Calculated properties

ordered Mg0.4Zn0.6S0.6Te0.4(11-20) slab in R3m, 8.2 Å thick by HSEsol -> computed minimum direct band gap 2.959 eV
strontium peroxide (SrO2) in Cmcm, Ca_Sr, 1 in every 12 substituted by PBE0 -> computed widest gap in the density of states around E_F 5.184 eV, computed ε(lowest unoccupied) − ε(highest occupied) 5.184 eV
In4AsSb3 in C2/m by PBEsol -> bulk modulus B 59 GPa
Rh2AuIr13 in Cm, dopants close together by r²SCAN+SOC -> mean density of states in a window of roughly ±0.4 eV centred on E_F 0.960 states/eV per atom
VCdCsCl6 in P312, neutral Xe_i, vs. pure elements, 27 atoms/cell by r2SCAN (remark: doubtful: the cells may be in different spin or electronic states, so their differences needn't come from the stated change) -> E_form -0.04 eV
Fe3MoHf2 in R-3m, Cr_Mo, 1 in every 4 substituted by PET-OMat-S (machine-learned potential) (remark: not the ground state) -> substitution energy E_sub -0.06 eV
ordered Sr0.5Ca0.5CuF4 in I-4, Ga_Cu (site 2 of 2), 1 in every 8 substituted by HSE06 -> computed ε(lowest unoccupied) − ε(highest occupied) 1.815 eV, total spin moment per cell 6 Bohr magnetons, highest spin moment of any atom 0.836 Bohr magnetons
Pd2Co3Fe(10-10) slab in P-3m1, 4.5 Å thick by r2SCAN -> total magnetic moment per atom 1.59 Bohr magnetons per atom
CoAuS2(010) slab in P2/c, 6.6 Å thick by r2SCAN -> surface energy σ 0.71 J m⁻²
ordered Hg0.5Zn0.5S(010) slab in Pmc21, 6.9 Å thick by HSE06 -> computed VBM–CBM gap 2.29 eV
NaGe6 in Cmcm by HSE06 -> average volume per atom 22.4 Å³ per atom
Cu3Pt2 in C2/m, neutral C_i, 30 atoms/cell by r²SCAN+SOC -> mean density of states in a window of roughly ±0.4 eV centred on E_F 0.510 states/eV per atom
NiCoTaSi3(11-20) slab in R3m, 9.6 Å thick by HSE12s (remark: doubtful: it includes the strain energy of another functional's geometry) -> surface energy σ 2.15 J m⁻²
Co4PdNi in Amm2, (110) surface, 6.4 Å film by PBEsol -> mean density of states in a window of roughly ±0.2 eV centred on E_F 1.155 states/eV per atom, spin polarization P close to the Fermi level -70.33 %, highest spin moment of any atom 1.921 Bohr magnetons
LaSnSbO6 in P-31m by r2SCAN -> hole effective mass (harmonic mean over directions) 2.327 m_e
Sn2Ni3Sb2 in P1, neutral Ni_Sb (5-fold site), 35 atoms/cell by PBEsol -> mean density of states in a window of roughly ±0.4 eV centred on E_F 0.489 states/eV per atom
CuNi2 in C2/c by HSE06 -> total magnetic moment per atom 0.58 Bohr magnetons per atom
VCs2F4 in I4/mmm by HSE06 (remark: not the ground state) -> computed widest gap in the density of states around E_F 3.187 eV, computed ε(lowest unoccupied) − ε(highest occupied) 3.187 eV, highest spin moment of any atom 2.442 Bohr magnetons
CuLaBaSe3 in Pnma, Ca_La, 1 in every 8 substituted by r2SCAN -> substitution energy E_sub 1.73 eV
ordered Sr0.75Ca0.25Ag2Al2 in I4mm by r2SCAN (remark: doubtful: the k-mesh, or the interpolation on it, may be too coarse) -> unit-cell edge length a 6.279 angstrom, lattice constant c 21.97 angstrom
In5Al2P4Sb3 in Cm, neutral Al interstitial, 42-atom cell, from the pure elements by LDA (remark: doubtful: it includes the strain energy of another functional's geometry) -> E_form 1.92 eV
post-perovskite MgGeO3 in Cmcm, Pt substituting for Ge, 1 in 6 by HSE06 -> substitution energy E_sub 3.35 eV
BaMn2Al9 in P6/mmm by MS1 -> mean density of states in a window of roughly ±0.4 eV centred on E_F 0.347 states/eV per atom, spin polarization P close to the Fermi level -40.24 %, highest spin moment of any atom 1.886 Bohr magnetons
FeSi in Pm-3m, (110) surface, 9.7 Å film by PBEsol -> mean density of states in a window of roughly ±0.2 eV centred on E_F 0.577 states/eV per atom
GaCr3N in R-3m, Cd_Ga, 1 in every 7 substituted by PBEsol -> mean density of states in a window of roughly ±0.4 eV centred on E_F 1.064 states/eV per atom
Pd3RhCa4 in P4/mmm, neutral Rh_Pd (site 1 of 3), 32 atoms/cell by rev-vdW-DF2 -> mean density of states in a window of roughly ±0.4 eV centred on E_F 0.413 states/eV per atom
YZr3C2S2 in P3m1 by PBEsol (remark: without LO-TO splitting) -> top zone-centre optical mode 552 1/cm
platinum digermanide (PtGe2), (110) thin film, roughly 11 angstroms thick by rMS-RPBEl -> workfunction 4.61 eV
Ni3RuY4 in P4/mmm, neutral Ru_Ni (site 1 of 2), 32 atoms/cell by N12 -> mean density of states in a window of roughly ±0.4 eV centred on E_F 0.582 states/eV per atom
InSbS3 in C2/m by SevenNet-l3i5+D3(BJ) (machine-learned potential) (remark: without LO-TO splitting) -> top zone-centre optical mode 320 1/cm
NiMg in P63/mmc by PBEsol -> mean density of states in a window of roughly ±0.4 eV centred on E_F 0.754 states/eV per atom
MgAl2O4 in I41/amd by vdW-DF-cx -> computed widest gap in the density of states around E_F 5.422 eV, computed ε(lowest unoccupied) − ε(highest occupied) 5.422 eV